Calculated properties

| compound | symmetry | case | functional | result |
|---|---|---|---|---|
| orthorhombic GdSI | Pmmn, #59 | nanosheet, number of layers: 2 | r2SCAN+D3(BJ) | mh* (harmonic average over directions) 0.433 m₀; largest local magnetic moment (spin contribution) 6.768 Bohr magnetons |
| orthorhombic AlGa2Mg3 (010) | Ibam, #72 | 7.1 Å slab | DFT-HSE06 | work function 3.63 eV |
| tetragonal TlNaCl4 | I41/a, #88 | - | PET-OMAD-S (machine-learned potential) | elastic stiffness coefficient c44 1.88 GPa; maximum zone-centre vibrational frequency of the computational cell 278.3 1/cm; Voigt-Reuss-Hill Poisson ratio ν_VRH 0.399; polycrystalline longitudinal elastic wave velocity vl 2.371 km s⁻¹; polycrystalline shear wave velocity 0.972 km s⁻¹; Debye temperature from elastic constants 110.2 K |
| orthorhombic GaInAs2 | Pmm2, #25 | neutral Ga vacancy (site 1 of 2), periodic cell with 24 atoms | DFT-PBEsol | calculated HOMO-LUMO energy gap ΔEHL 0.000 eV |